crystal  theory  remark  log10 of the backward rate constant in s⁻¹ (300 °C, per site at unit coverages)
the reaction MoO2I2* + H* → MoO2I* + HI* on Mo(110)  harmonic transition-state theory on optB88-vdW//rev-vdW-DF2  the same calculation in rev-vdW-DF2 missed its lab check on barriers; a bond is so stretched that an adsorbate may be little more than its pieces; no saddle, and the path may rise further  11.1